crystal & space group & method & remark & mixing energy relative to SiS and GeS in the Cmc21 structure [meV per atom] \\
\hline
SiGeS2 & Cm & LDA & doubtful: it includes the strain energy of another functional's geometry & 11.75 \\